formula & case & functional & remark & thermochemical threshold energy at 0 K [eV] \\
\hline
the gas-phase dissociative electron attachment e⁻ + SePhCl → SeCl + Ph⁻ & - & r²SCAN-D4//ωB97X-D3(BJ) & not checked against measurements & 2.06 \\
gas-phase dissociative electron attachment e⁻ + Mg(OH)(dmap) → Mg(dmap)⁻ + OH & dmap: 1-dimethylamino-2-propoxo & ωB97M-V//ωB97X-D3(BJ) & not checked against measurements & 4.23 \\
gas-phase dissociative electron attachment e⁻ + V(NHMe)4 → V(NHMe)3⁻ + NHMe & - & B2GP-PLYP-D3(BJ)//ωB97X-D3(BJ) & not checked against measurements & 3.07 \\
gas-phase dissociative electron attachment e⁻ + WO2(NEt2)2 → WO2(NEt2)⁻ + NEt2 & - & ωB97M-V//ωB97X-D3(BJ) & not checked against measurements & 2.04 \\